Computed values

At the PBEsol level, CoN2Ti4Zn (No. 38) (+2.4% biaxial strain parallel to (010)) shows a longest Ti–X distance (X = first-shell neighbor) of 2.134 Å and a lattice strain perpendicular to the (010) planes of -1.155 %.
According to r²SCAN, Ni6Sc4TiV (No. 12) (pressurized to 10 GPa) has a longest Ti–X distance (X = first-shell neighbor) of 2.553 Å and a ΔV/V0 of -6.845 %.
According to r²SCAN, GaTi5 (No. 65) (+3% uniaxial deformation along [001]) has a longest Ti–X distance (X = first-shell neighbor) of 2.912 Å.
According to HSE06, lead zirconate titanate 50/50 (No. 8) (-4.5% biaxial strain parallel to (010)) has a longest Ti–X distance (X = first-shell neighbor) of 1.862 Å and a lattice strain perpendicular to the (010) planes of 3.134 %.
At the r²SCAN level, α-PbO2-type titanium(IV) oxide (-1% biaxial strain parallel to (001)) shows a longest Ti–X distance (X = first-shell neighbor) of 2.072 Å and a lattice strain perpendicular to the (001) planes of 0.846 %.
At the r²SCAN level, MgO5TiZr (No. 36) shows a longest Ti–X distance (X = first-shell neighbor) of 2.182 Å.
At the r²SCAN+D3(BJ) level, Ti2HgCl4 (C2/m) (at 1 GPa) shows a longest Ti–X distance (X = first-shell neighbor) of 2.764 Å and a ΔV/V0 of -5.085 %.
According to r²SCAN, Ti3GaC (Cmcm) (-0.8% uniaxial strain along [001]) has a longest Ti–X distance (X = first-shell neighbor) of 2.129 Å and a mean strain normal to the load axis of 0.186 %.